Calculated properties

We ran transition-state theory on rev-vdW-DF2//r2SCAN+rVV10 (no better than guessing on published processes) on the initial uptake of bis(ethylcyclopentadienyl)ruthenium after the inhibitor aniline (100 Pa; a layer with a one-molecule gap in each cell wherever it stays) on uncovered Ru(0001) compared with a SiOCH surrogate, methylated amorphous SiO2 carrying 2.8 Si-bound CH3 and 1.4 OH per nm² (precursor pressure at the surface 10 Pa) (remark: this method missed its lab check on sticking probabilities; first steps on ideal surfaces, not a film's selectivity; one patch of a glass that a learned potential made; the limits are for a further step that takes 1 s or no time; the slab may have a lower form; this approach missed its lab check on selectivity; uptake on Ru(0001) may be too high; uptake on SiOCH is rough) and found that its lower bound on the uptake rate on Ru(0001) relative to that on SiOCH at 150 °C, as log10 is 19.1 and its upper limit of log10(R_Ru(0001)/R_SiOCH) for uptake at 150 °C is 22.0.